DFT-LDA run on FeTeSe (P2/m, no. 10), neutral point defect He_{i}, 24 atoms per supercell, pure elements as reference (remark: doubtful: it includes the strain energy of another functional's geometry) finished: defect formation energy = 1.55 eV
TM run on Ca2Pt3Cu (R-3m, no. 166), neutral point defect Pt_{Ca}, 24 atoms per supercell, pure elements as reference (remark: doubtful: it includes the strain energy of another functional's geometry) finished: defect formation energy = 1.83 eV
PET-OMat-S (machine-learned potential) run on HfZr3Ti4N4 (Pm, no. 6), neutral point defect V_{N} (next to 4 Ti and 2 Zr), 24 atoms per supercell, pure elements as reference finished: defect formation energy = 4.14 eV
DFT (PBEsol) run on ZnCrPO5 (P-1, no. 2), neutral point defect V_{Zn}, 32 atoms per supercell, pure elements as reference finished: defect formation energy = 1.58 eV
DFT (PBEsol) run on Hf3Zr4CN6 (P1, no. 1), neutral point defect V_{Zr} (site 1 of 4), 28 atoms per supercell, pure elements as reference finished: defect formation energy = 3.85 eV
DFT-LDA run on MoIr3O8 (R-3, no. 148), neutral point defect V_{O} (next to 3 Ir), 24 atoms per supercell, pure elements as reference (remark: doubtful: it includes the strain energy of another functional's geometry) finished: defect formation energy = 4.63 eV
DFT (PBEsol) run on SrCu7O12 (Im-3, no. 204), neutral point defect V_{Cu} (4-fold site), 40 atoms per supercell, pure elements as reference finished: defect formation energy = 5.13 eV
DFT-LDA run on InGa5P6 (P2), neutral Ga vacancy (site 1 of 3), 24-atom cell, from the pure elements (remark: doubtful: it includes the strain energy of another functional's geometry) finished: defect formation energy = 4.28 eV